Calculations on Na2Zn4W4SiO16F6 [C2/m, #12] (treated as non-magnetic) with r²SCANh yield a heat of formation of -2.44 eV atom⁻¹.
Calculations on HfNbAs [Pnma] with r2SCAN meta-GGA yield a heat of formation of -0.89 eV atom⁻¹.